DFT results

formula & space group & case & functional & result \\
\hline
Nb$_2$GaC MAX phase & P6$_3$/mmc & +1.5% biaxial (0001) strain at constant perpendicular cell length & HSE & lowest zone-center optical phonon frequency (negative if imaginary) 80.62 cm^-1 \\
Ba$_2$HfPdO$_6$ (barium hafnium palladium oxide) & Fm$\bar{3}$m & - & optB88-vdW & formation enthalpy -2.8 eV/atom \\
NiAlH$_6$ (nickel aluminum hydride) & R$\bar{3}$ & - & GGA-PBEsol & lowest zone-center optical phonon frequency (negative if imaginary) 79.69 cm^-1 \\
ordered Si$_{0.5}$Sn$_{0.5}$ & R$\bar{3}$m & -1% uniaxial deformation along [0001] & r²SCAN & mean atomic volume 27 Å3/atom \\
intermetallic Ca$_2$Rh$_2$Hg & Immm & cell parameters taken from Ca$_2$Rh$_2$Zn & PET-OMAD-S (machine-learned potential) & lowest zone-center optical phonon frequency (negative if imaginary) 56.73 cm^-1 \\
ordered Sn$_{0.25}$Ge$_{0.75}$O & P1 & biaxially strained by +2.25% in the (001) plane & DFT-LDA & lowest zone-center optical phonon frequency (negative if imaginary) 86.47 cm^-1 \\
GeSbSe3 & R-3 & - & HSE06+D3(BJ) & calculated minimum direct band gap 0.392 eV \\
ordered ScAs$_{0.75}$Sb$_{0.25}$ & Cmmm & - & GGA-PBEsol & Debye temperature from elastic wave velocities 375.1 K \\